Simulation summary

Task: estimate the PBEsol result for Li and Si co-doped wurtzite GaN (8.33% and 16.7% of cation sites, respectively) (single-domain, fully relaxed Ga<sub>36</sub>Si<sub>8</sub>Li<sub>4</sub>N<sub>48</sub> supercell, one special quasi-random structure) (remark: the same calculation in r2SCAN+rVV10 missed its lab check).
Answer: d33 2.8 pm/V, d31 -1.4 pm/V, d15 -3.1 pm/V and effective piezoelectric coefficient d33,f of a clamped film along c 2.16 pm/V